r²SCAN predicts that a (111) slab of Ba7Ir6O19 [C2/m, No. 12] (O-terminated, with Ba beneath and, on the other side, Ba-terminated, with O beneath) has an average surface energy of 0.83 J/m² and a directionally averaged mean tensile surface stress f of 1.0 N/m.

HSE gives a titanium dopant on an aluminum site (Ti_Al) in GaAlF6 [R-3, No. 148] a (+1/0) defect level above the top of the valence band of 5.12 eV, a (+1/0) defect level below the bottom of the conduction band of 3.80 eV, a (0/−1) defect level above the top of the valence band of 8.60 eV and a (0/−1) defect level below the bottom of the conduction band of 0.32 eV.

r²SCAN gives the (11-1) surface of ZnRhF5 [C2/c] (ending in half a plane of Rh over F) a specific surface energy of 0.69 J/m².

HSE gives a (110) slab of Rb4Fe2S5 [P-1, No. 2] (Rb-terminated, with 2 Rb beneath, from the bulk band edges) an ionization potential of 4.19 eV.

HSE predicts that a (11-1) slab of silver lanthanum double tungstate [C2/m, No. 12] (terminated by 2 O, with WO beneath, from the bulk band edges) has an electron affinity (EA) of 2.76 eV.

r²SCAN predicts that a magnesium–tantalum defect pair (Mg_Hf–Ta_Hf) in hafnium(IV) oxide [Pca2_1, No. 29] has a pairing energy ((Mg_Hf-Ta_Hf)′ formed from Mg_Hf′′ + Ta_Hf•, energy released on pairing) of 0.48 eV and a pairing energy ((Mg_Hf-Ta_Hf)′′ formed from Mg_Hf′′ + Ta_Hf×, energy released on pairing) of 0.16 eV.

r²SCAN with HSE06 band edges gives a silicon interstitial (Si_i) in Al4SiO8 [C2/m, No. 12] a zero-phonon line for hole capture in charge state -1 of 5.85 eV, a Franck–Condon shift for hole capture at charge -1 of 1.49 eV, a mean phonon energy ħω for hole capture at q = -1 of 74 meV, a lower-bound Huang-Rhys factor for capture of a hole by the defect with charge -1 of 20.2, a classical hole capture barrier from the configuration coordinate diagram (initial charge -1) of 3.18 eV and an emission maximum assuming radiative hole capture by a center of charge -1 of 4.36 eV.

r²SCAN predicts that the (110) surface of marcasite-type FeP2 [Pnnm] (ending in P over P and 2 Fe, from the bulk band edges) has an electron affinity (EA) of 4.95 eV.